KNa₂AlF₆ (Fm3̄m)
functional: r²SCAN
ion-clamped dielectric constant: 1.80

TlLuTe₂ (R3̄m)
functional: r²SCAN
ion-clamped dielectric constant: 8.99

TlRaLaF₆ (I4mm)
functional: r²SCAN
ion-clamped dielectric constant: 2.58
minimum optical vibrational frequency: 42 1/cm
highest phonon frequency: 367 1/cm

Ta₃O₇F (Pmma)
functional: r²SCAN
ion-clamped dielectric constant: 4.57

Li2ThP2 (P-3m1)
functional: HSE06+D3
ion-clamped dielectric constant: 9.38
min. optical phonon freq. (Γ point): 170 1/cm
highest zone-centre vibrational frequency including the LO shift: 474 1/cm

monoclinic Sr₂CdWO₆
functional: r²SCAN
ion-clamped dielectric constant: 4.34
min. optical phonon freq. (Γ point): 74 1/cm
highest zone-centre vibrational frequency including the LO shift: 816 1/cm
average frequency ω_avg of the polar lattice vibrations: 172 1/cm

Sr₂ScAsS₂ (I4/mmm)
functional: r²SCAN
ion-clamped dielectric constant: 9.57
minimum optical vibrational frequency: 70 1/cm
highest zone-centre vibrational frequency including the LO shift: 285 1/cm
greatest of the three principal refractive indices: 3.35
max. principal BEC of Sc: 5.27 e

Na₂ZnGeS₄ (I4̄)
functional: r²SCAN
ion-clamped dielectric constant: 4.32
min. optical phonon freq. (Γ point): 83 1/cm
highest zone-centre vibrational frequency including the LO shift: 422 1/cm
average frequency ω_avg of the polar lattice vibrations: 142 1/cm

xenotime-type scandium orthophosphate
functional: HSE06
ion-clamped dielectric constant: 3.33
min. optical phonon freq. (Γ point): 134 1/cm
highest zone-centre vibrational frequency including the LO shift: 1223 1/cm

LiNbWO6 (P-421m)
functional: r²SCAN
ion-clamped dielectric constant: 4.97
min. optical phonon freq. (Γ point): 45 1/cm
highest zone-centre vibrational frequency including the LO shift: 980 1/cm
average frequency ω_avg of the polar lattice vibrations: 51 1/cm

Cs₂MgSiO₄ (I4̄)
functional: r²SCAN
ion-clamped dielectric constant: 2.96
min. optical phonon freq. (Γ point): 12 1/cm
highest zone-centre vibrational frequency including the LO shift: 988 1/cm

BaBeAlI7 (P1)
functional: r²SCAN
ion-clamped dielectric constant: 3.61

RbLiF₂ (I4̄2d)
functional: r²SCAN
ion-clamped dielectric constant: 2.04
min. optical phonon freq. (Γ point): 84 1/cm
highest zone-centre vibrational frequency including the LO shift: 585 1/cm
average frequency ω_avg of the polar lattice vibrations: 110 1/cm

BaNbSbO₆ (Pc)
functional: r²SCAN
ion-clamped dielectric constant: 4.43
min. optical phonon freq. (Γ point): 66 1/cm
highest zone-centre vibrational frequency including the LO shift: 847 1/cm
average frequency ω_avg of the polar lattice vibrations: 142 1/cm

Be₇Al₂S₁₀ (C2)
functional: r²SCAN
ion-clamped dielectric constant: 4.92
min. optical phonon freq. (Γ point): 121 1/cm
highest zone-centre vibrational frequency including the LO shift: 658 1/cm
average frequency ω_avg of the polar lattice vibrations: 406 1/cm

Cs₂NaGaP₂ (Ibam)
functional: r²SCAN
ion-clamped dielectric constant: 6.06
min. optical phonon freq. (Γ point): 50 1/cm
highest zone-centre vibrational frequency including the LO shift: 309 1/cm

Mg₇H₁₂F₂ (C2/m)
functional: HSE06
ion-clamped dielectric constant: 3.20
min. optical phonon freq. (Γ point): 79 1/cm
highest zone-centre vibrational frequency including the LO shift: 1502 1/cm

CsKLiGaF₆ (F4̄3m)
functional: r²SCAN
ion-clamped dielectric constant: 2.22
min. optical phonon freq. (Γ point): 101 1/cm
highest zone-centre vibrational frequency including the LO shift: 493 1/cm
average frequency ω_avg of the polar lattice vibrations: 118 1/cm

β-TaON (P21/c)
functional: r²SCAN
ion-clamped dielectric constant: 7.90
min. optical phonon freq. (Γ point): 130 1/cm
highest zone-centre vibrational frequency including the LO shift: 845 1/cm
ω_min of the polar optical modes: 196 1/cm
static birefringence: 1.35

Ra2LaI2Br5 (P21/m)
functional: r²SCAN
ion-clamped dielectric constant: 3.90

ErSc3O6 (Ia-3)
functional: r²SCAN
ion-clamped dielectric constant: 4.15
min. optical phonon freq. (Γ point): 82 1/cm
highest zone-centre vibrational frequency including the LO shift: 701 1/cm
average frequency ω_avg of the polar lattice vibrations: 279 1/cm

KLi₂F₃ (P6̄2m)
functional: r²SCAN
ion-clamped dielectric constant: 1.75

NaBeAs (P6₃/mmc)
functional: r²SCAN
ion-clamped dielectric constant: 7.11

lithium trifluoroberyllate (R3c)
functional: r²SCAN
ion-clamped dielectric constant: 1.66